amorphous InGaZnO4 (a-InGaZnO4), O atom (bonded to 1 In, 1 Ga and 1 Zn; 3.27 Å from the defect) at interstitial H (charge +1; as a hydroxyl; nearest metals In at 2.4 Å, In at 2.7 Å, Zn at 2.8 Å, Ga at 2.8 Å and In at 2.9 Å) by r2SCAN (remark: such values missed their lab check; a learned potential made the glass; the sign means little, as η is near 1) -> quadrupole coupling C_Q of ¹⁷O -3.49 MHz, field-gradient asymmetry η 0.94